{"compound": "MgHfZnCd", "space_group": "I4/mmm", "method": "DFT (PBEsol)", "density of states within about 0.4 eV of the Fermi level [states/eV per atom]": 0.397, "energy relative to the Pmmm order [meV/atom]": -21.46}
{"compound": "ordered In0.2Ga0.6Al0.2Sb", "space_group": "Cm", "system": "+1.5% uniaxial strain along [1-100]", "method": "PET-MAD-S 1.6 (machine-learned potential)", "energy relative to the unstrained cell [meV/atom]": 1.351, "uniaxial stress, positive in tension [GPa]": 0.998}
{"compound": "Ti4InN2S", "space_group": "P-6m2", "system": "+2.4% biaxial strain in the (11-20) plane", "method": "PBEsol+DMFT", "largest lasting moment of a d shell in the paramagnet [μB]": 0.131, "largest instantaneous moment of a d shell [μB]": 1.556, "mass enhancement of the quasiparticles": 1.215}
{"compound": "AlSr2NbO6", "space_group": "P4/mmm", "system": "P4/mmm order with 67% unlike pairs", "method": "SevenNet-l3i5 (machine-learned potential)", "energy relative to the P4/mmm order with 33% unlike pairs [meV/atom]": -12.99}
{"compound": "Rb2Ga2PbSn", "space_group": "P4mm", "method": "DFT (PBEsol)", "refractive index at 589 nm": 2.966, "refractive index at 193 nm": 0.405, "extinction coefficient at 193 nm": 1.538}
{"compound": "Ti4VGe3", "space_group": "I4/mcm", "system": "+2.4% uniaxial strain along [110], other dimensions held", "method": "DFT (r2SCAN)", "density of states within about 0.4 eV of the Fermi level [states/eV per atom]": 0.804, "energy relative to the unstrained cell [meV/atom]": 8.059, "uniaxial stress, positive in tension [GPa]": 7.088}
{"compound": "ordered KInS1.5Te0.5", "space_group": "C2", "system": "+1% biaxial strain in the (010) plane", "method": "DFT (PBEsol)", "energy relative to the unstrained cell [meV/atom]": 0.683, "mean in-plane stress, positive in tension [GPa]": 0.376}
{"compound": "GaIn5As3Sb3", "space_group": "Pmm2", "method": "DFT (PBEsol)", "density [g/cm³]": 5.625, "mean distance to the nearest neighbour [Å]": 2.642, "lattice constant a [Å]": 4.408, "lattice constant b [Å]": 13.26, "lattice constant c [Å]": 6.231, "mean distance from the As site to its 4 nearest neighbours [Å]": 2.655}
{"compound": "TaGeNi12Ga2", "space_group": "I4/mmm", "method": "SG4", "density of states within about 0.4 eV of the Fermi level [states/eV per atom]": 0.785}
{"compound": "Cu2CdTiSeS3", "space_group": "P1", "method": "DFT (r2SCAN)", "mean electron effective mass [m_e]": 0.78}
{"compound": "ordered Ba0.25Sr0.75AuPb", "space_group": "C2/m", "method": "TPSS", "remark": "doubtful: it includes the strain energy of another functional's geometry", "formation energy [eV/atom]": -0.52}
{"compound": "Co5Mo3", "space_group": "P4/mmm", "method": "PET-OMat-S (machine-learned potential)", "volume [Å³/atom]": 12.6}